Computed values

Si(111) with a single hydrogen atom chemisorbed on each first-layer silicon atom, etch step (*Si)GeHCl2 → *SiH + GeCl2(g) (GeCl2 leaving), 1.15 nm² cell | r2SCAN+rVV10 (remark: its k-points omit Γ, so the gap may be too wide) | vacuum-aligned lowest unoccupied level of the product slab, free of gaseous products -3.62 eV